Simulation summary

LaUSe₂ in R3̄m by PET-OMat, on slabs that it relaxed and DFT didn't => mean surface energy γ of the equilibrium morphology, with slab geometries optimised by an ML potential alone 0.50 J m-2, area fraction of the dominant facet family in the Wulff shape (slabs relaxed by MLIP only) 100 %, flatness of the Wulff construction from ML-relaxed slabs without DFT relaxation 1, elongation ratio of the Wulff construction (ML-potential-relaxed slabs, no DFT relaxation) 1, Wulff shape sphericity from slabs relaxed only with a machine-learned potential 0.81
UReB₄ in P2/m by PET-OMat, on slabs that it relaxed and DFT didn't => mean surface energy γ of the equilibrium morphology, with slab geometries optimised by an ML potential alone 2.01 J m-2, area fraction of the dominant facet family in the Wulff shape (slabs relaxed by MLIP only) 28 %, flatness of the Wulff construction from ML-relaxed slabs without DFT relaxation 1, elongation ratio of the Wulff construction (ML-potential-relaxed slabs, no DFT relaxation) 1.05, Wulff shape sphericity from slabs relaxed only with a machine-learned potential 0.93
U3Ir3Sb4 in I-43d, face: (1 0 0) by PET-OMat, on slabs that it relaxed and DFT didn't => mean surface energy γ of the equilibrium morphology, with slab geometries optimised by an ML potential alone 1.03 J m-2, area fraction of the dominant facet family in the Wulff shape (slabs relaxed by MLIP only) 65 %, flatness of the Wulff construction from ML-relaxed slabs without DFT relaxation 1, elongation ratio of the Wulff construction (ML-potential-relaxed slabs, no DFT relaxation) 1, Wulff shape sphericity from slabs relaxed only with a machine-learned potential 0.97, fraction of the equilibrium crystal shape covered by {100} facets, from slabs relaxed only with a machine-learned potential 0.00 %